crystal; symmetry; theory; remark; elastic Debye temperature [K]
PdAu₅Cu₄; Cmmm; GGA-PBEsol; -; 236.4
YCoIn; C2/m; HSE; doubtful: it relaxed to a cell whose proportions differ from the given one's by over 8%; 279.6
ZnSiSbAs; I2₁2₁2₁; r²SCAN; -; 327.0
CdSiCl₆; R-3; r²SCAN; -; 280.9